Calculated properties

interstitial C at the asymmetric 48.9° Σ51 (1 4̄ 0)/(1̄0 2̄ 7) grain boundary in bcc Mo (site ranked 50 of 123 from the most stable by a learned potential, 0.81 solute atoms per nm²) was studied in r²SCAN (remark: not checked against measurements), where its segregation energy from its most stable site in bulk Mo (negative if bound) equals -1.25 eV.